Simulation summary

## Cd5ZnSe3Te3 (#156)
TASK results
me*: 0.15 m_e

## LaLu3Se4F4 (#44)
GGA-PBEsol results
me*: 0.33 m_e

## CsNa2H3 (#71)
LMBJ results
me*: 0.61 m_e

## RbAlSi (P-6m2)
AM05 results
me*: 0.28 m_e

## Mg2SiGeAs4 (#82)
vdW-DF3-opt2 results
me*: 0.09 m_e

## La2Au2S5O (P1)
optB88-vdW results
me*: 0.67 m_e

## SnZn3Se3Te (P3m1)
GGA-PBEsol results
me*: 0.71 m_e

## Rb2NaIrCl6 (#87)
HSE06 results
remark: doubtful
me*: 0.70 m_e

## Al8P7As (#160)
r²SCAN results
me*: 0.32 m_e

## Ra4AsP3H4 (R3m)
TM results
me*: 0.49 m_e

## Na3La3S3Te2Se (#8)
HISS results
remark: doubtful
me*: 0.54 m_e

## CdAgGaSe2S (#1)
r²SCAN results
me*: 0.10 m_e

## BiSbTi4O11 (#8)
GGA-PBEsol results
me*: 1.34 m_e

## K5AuO2S (#123)
mBJ results
me*: 1.18 m_e

## ScAsS2 (#1)
HSE06 results
remark: doubtful
me*: 0.51 m_e

## AlGa2NO7 (#8)
GGA-PBEsol results
remark: doubtful
me*: 7.12 m_e

## LiCu2VSe4 (#111)
r2SCAN+SOC results
remark: doubtful
me*: 2.67 m_e

## Ga3AlP3N (#160)
r²SCAN results
me*: 0.17 m_e

## NaYSeTe (#160)
r²SCAN results
me*: 0.50 m_e

## Cs4AuHCl2 (P2/m)
TASK results
remark: doubtful
me*: 1.13 m_e

## Al2Se5 (#12)
HSE06+D3(BJ) results
me*: 0.25 m_e

## NbSe2H (R3m)
rev-vdW-DF2 results
me*: 0.60 m_e

## ScInN2 (#156)
r²SCAN results
me*: 0.22 m_e

## MgCa2S3 (#71)
r²SCAN results
remark: doubtful
me*: 0.44 m_e